compound & system & method & remark & E_TS − E_IS, with the adsorbed reactant as initial state [eV] & ΔE_a,app (covered − clean), with gas-phase reference states [eV] \\
\hline
reaction Ru(CH2CHCH2)2(cod)* → Ru(CH2CHCH2)(CH2CHCH)(cod)* + H* on Ru(0001) precovered with 7.5 O per nm² & 1.59 nm² cell, cod: 1,5-cyclooctadiene & r²SCAN+rVV10//rev-vdW-DF2 & the same calculation in rev-vdW-DF2 missed its lab check on clean surfaces' barriers & 0.76 & 0.52 \\